Calculated properties

At the r²SCAN-D4/SMD//B3LYP-D4 level, the aqueous Si(GeH3)(OH)2-GeH3 + OH⁻ reaction (Si–Ge cleavage, SiGe cluster model) (etchant 1 mol dm⁻³, 1 additional explicit solvent water, associative mechanism) (remark: this method missed its lab check; the change with temperature is unreliable; with so few waters the barrier may be far off; ωB97M-V's barriers for Ge and SiGe are far above those from measured etch rates) shows a log10 of the Eyring rate constant per bond (s⁻¹) at 80 °C and 1 M etchant of 4.6. At the PBEsol level, the solute Pt on the (111) surface of Cu (space group Fm-3m) (unreconstructed, with the B step (close-packed, with a triangular microfacet), on the vicinal (332) surface with terraces 11.7 Å wide, one Pt per 7.6 Å of step) (remark: the same calculation in r2SCAN+rVV10 missed its lab check) shows an energy gain on moving from the preferred terrace site to the preferred step site (positive if more stable at the step) of 0.06 eV, a shift in step-edge energy per unit length for terrace-to-step transfer of platinum of -8 meV/Å, a log10 of the step-to-terrace site occupancy ratio (most stable site of each, dilute Boltzmann estimate at 25 °C) of 1.0, a log10 of the step-to-terrace site occupancy ratio (most stable site of each, dilute Boltzmann estimate at 200 °C) of 0.6 and a log10 of the step-to-terrace site occupancy ratio (most stable site of each, dilute Boltzmann estimate at 400 °C) of 0.5.